NaCl (table salt) (Fm-3m), tensile loading in the [110] direction, uniaxial stress state by r2SCAN meta-GGA => d(Na–Cl) of the most stretched bond at tensile strain ε = 0% 2.799 angstrom, d(Na–Cl) of the most stretched bond at tensile strain ε = 1% 2.807 angstrom, d(Na–Cl) of the most stretched bond at tensile strain ε = 2.5% 2.821 angstrom, d(Na–Cl) of the most stretched bond at tensile strain ε = 5% 2.846 angstrom, d(Na–Cl) of the most stretched bond at tensile strain ε = 7.5% 2.871 angstrom, d(Na–Cl) of the most stretched bond at tensile strain ε = 10% 2.900 angstrom